DFT results

barium cobalt nitride (BaCoN) (space group #123) / r2SCAN+rVV10 / cell volume per atom 20 A^3/atom
In2AsP deformed to −2% strain / VASP (mBJ) / B_rad 0.516 10⁻¹⁰ cm³/s / base-10 logarithm of the direct electron Auger coefficient -30.32 cm⁶/s / energy of the lowest X or L valley above the Γ valley 0.751 eV